With r2SCAN molecular dynamics, we obtain for one impact of a neutral 50 eV Ar atom on clean Cu(100) surface (0 K slab, normal-incidence trajectory whose line lies 0.95 Å and 1.75 Å from two Cu atoms at the top) (remark: not checked against measurements; an atom ended towards the impact's periodic image; one trajectory, not a mean) a number of unrestored bonds in the slab between the remaining atoms, after relaxing of 15 and a count of newly formed bonds among the remaining slab atoms after relaxation of 7.
Calculations on one impact of a neutral 5 eV O atom on a-SiO$_{2}$ with 1.4 free OH/nm² (incident along the normal, aimed at a point 0.1 Å from the highest Si atom, on a line that passes 1.28 Å from O at the top and 1.96 Å from H 0.1 Å above the top, slab at 0 K) with r2SCAN molecular dynamics (remark: not checked against measurements; one trajectory, not a mean; a learned potential made the glass) yield a number of substrate bonds left broken of 0.00.
Calculations on one impact of a neutral 25 eV Ar atom on β-Si$_{3}$N$_{4}$ (0001) surface with NH$_{2}$ and NH coverages of 6.0 and 6.0 nm⁻², loaded with 2.7 nm⁻² HCl (incident along the normal, on a line that passes 1.67 Å from Cl 1.9 Å above the top and 1.51 Å from H 0.5 Å above the top, slab at 0 K) with r2SCAN molecular dynamics (remark: not checked against measurements; a longer run might end differently; one trajectory, not a mean) yield a number of substrate bonds left broken of 0.00.
With r2SCAN molecular dynamics, we obtain for one impact of a neutral 25 eV Ar atom on initially bare TiN(100), after 2.8 exchanges per nm² of N for 3 Cl (incident along the normal, aimed at a point 0.1 Å from the highest Ti atom, on a line that passes 0.10 Å from Ti at the top and 0.09 Å from N 1.9 Å below the top, slab at 0 K) (remark: not checked against measurements; one trajectory, not a mean) a number of substrate bonds left broken of 0.00.
With r2SCAN molecular dynamics, we obtain for one impact of a neutral 25 eV Ne atom on MoS$_{2}$ in the monolayer limit (incident along the normal, aimed at a point 0.1 Å from the highest Mo atom, on a line that passes 1.77 Å from S at the top and 1.80 Å from S at the top, slab at 0 K) (remark: not checked against measurements; a longer run might end differently; one trajectory, not a mean) a number of substrate bonds left broken of 0.00.
With r2SCAN molecular dynamics, we obtain for one impact of a neutral 50 eV Ar atom on clean W(110) surface (75° off-normal incidence, aimed along a line 1.79 Å from one top-layer W atom and 1.24 Å from another, substrate temperature 0 K) (remark: not checked against measurements; one trajectory, not a mean) a number of substrate bonds left broken of 0.00.